Simulation summary

At the r2SCAN+rVV10 level, the reaction Ti-O + H2O → Ti-OH + H-O of one molecule with one Ti-O bond in amorphous SrTiO3 (at one 1.87 Å bond picked as typical, with the attacked Ti bonded to 4 O, and the leaving O to 2 Ti and 2 Sr at angles of 89°, 91° and 136° to the bond, at the transition state) (remark: a learned potential made the glass; other bonds change too; leaves out any barrier to the bond's final parting; a higher saddle may lie on the way) shows a distance from the attacked Ti to the leaving O of 2.04 Å, a distance from the attacked Ti to the molecule's O of 2.41 Å, a distance from the molecule's O to the transferred H of 1.28 Å and a distance from the leaving O to the transferred H of 1.12 Å.
At the r2SCAN+rVV10 level, the reaction Ti-O + H2O → Ti-OH + H-O of one molecule with one Ti-O bond in TiO2 glass (at one 1.82 Å bond picked for a low product, with the attacked Ti bonded to 5 O, and the leaving O to 2 Ti at an angle of 146° to the bond, in the product) (remark: a learned potential made the glass; other bonds change too; the attacked bond doesn't fully break) shows a distance from the attacked Ti to the leaving O of 2.06 Å, a distance from the attacked Ti to the molecule's O of 2.02 Å, a distance from the molecule's O to the transferred H of 3.31 Å and a distance from the leaving O to the transferred H of 0.99 Å.